{"compound": "calcite-type gallium borate", "space_group": "R-3c, #167", "method": "PBEsol", "formation energy [eV/atom]": -2.23}
{"compound": "InO3Sc", "space_group": "P63/mmc, #194", "method": "SevenNet-l3i5+D3(BJ) (machine-learned potential)", "formation energy [eV/atom]": -2.56}
{"compound": "AlB4GaN6", "space_group": "Pm, #6", "system": "m/n superlattice, m = 1, n = 1", "method": "LDA", "remark": "doubtful: it includes the strain energy of another functional's geometry", "formation energy [eV/atom]": -1.05}
{"compound": "Fe4PdPtNi2", "space_group": "P4/mmm", "system": "1 + 1 superlattice", "method": "PET-OMat-S (machine-learned potential)", "formation energy [eV/atom]": -0.11}
{"compound": "Co2FeMnNi2Pd2", "space_group": "Pmmm, #47", "system": "m/n superlattice, m = 1, n = 1", "method": "SevenNet-l3i5 (machine-learned potential)", "formation energy [eV/atom]": 0.03}
{"compound": "MoSSe2TeTi", "space_group": "Pm, #6", "system": "m/n superlattice, m = 1, n = 1", "method": "r2SCAN+D3(BJ)", "formation energy [eV/atom]": -0.87}
{"compound": "N2WZr", "space_group": "P-6m2, #187", "system": "m/n superlattice, m = 4, n = 4", "method": "SevenNet-l3i5 (machine-learned potential)", "formation energy [eV/atom]": -0.69}
{"compound": "HfKLaO6Ti", "space_group": "Pmm2, #25", "system": "m/n superlattice, m = 2, n = 2", "method": "SevenNet-0+D3(BJ) (machine-learned potential)", "formation energy [eV/atom]": -3.29}